DFT results

Calculations on the (1 0 1) surface plane of Zn2GeSe4 (space group I-42m) with DFT-r2SCAN yield a valence band maximum below the vacuum level of 6.0 eV.
Calculations on the (0001) surface plane of Y6UO12 (space group R-3) with DFT-r2SCAN yield a valence band maximum below the vacuum level of 6.1 eV.
Calculations on the (11-24) surface plane of B8 AlP with DFT-r2SCAN yield a valence band maximum below the vacuum level of 5.0 eV.
With r2SCAN+rVV10, we obtain for the (121) surface of vysotskite (PdS) (space group P42/m) a valence band maximum below the vacuum level of 5.8 eV.
Calculations on the (10-10) surface plane of RbYTe2 (space group P63/mmc) with DFT-r2SCAN yield a valence band maximum below the vacuum level of 4.3 eV.
Calculations on the (1 1 -2) surface plane of ScIn(PO4)2 (space group C2/m) with DFT-r2SCAN yield a valence band maximum below the vacuum level of 7.8 eV.
With DFT-r2SCAN, we obtain for the (1 0 1) surface plane of FeB2O4 (space group Pbcn) a valence band maximum below the vacuum level of 4.2 eV.
With DFT-r2SCAN, we obtain for the (1 1 0) surface plane of Rb2Zn3O4 (space group C2/c) a valence band maximum below the vacuum level of 2.8 eV.
Calculations on the (1 0 0) surface plane of Ga2AlN3 (space group Cmc21) with r2SCAN+rVV10 yield a valence band maximum below the vacuum level of 6.2 eV.
Calculations on the (0 1 0) surface plane of γ-Y2Si2O7 with DFT-r2SCAN yield a valence band maximum below the vacuum level of 6.7 eV.
Calculations on the (10-11) surface plane of BaZn2As2 (space group P-3m1) with DFT-r2SCAN yield a valence band maximum below the vacuum level of 3.6 eV.
With DFT-r2SCAN, we obtain for the (2 0 1) surface plane of Ti3GeO8 (space group P2/m) a valence band maximum below the vacuum level of 7.8 eV.
With r2SCAN+rVV10, we obtain for the (0 0 1) surface plane of Ag2BeSnSe4 (space group I-42m) a valence band maximum below the vacuum level of 4.9 eV.
With DFT-r2SCAN, we obtain for the (1 1 1) surface plane of Sr(NO3)2 (space group Pa-3) a valence band maximum below the vacuum level of 8.0 eV.
Calculations on the (1 2 1) surface plane of OI-HfO2 with DFT-r2SCAN yield a valence band maximum below the vacuum level of 7.0 eV.
Calculations on the (011) surface of SrAl2Te2Se2 (space group Cccm) with r2SCAN+rVV10 yield a valence band maximum below the vacuum level of 6.1 eV.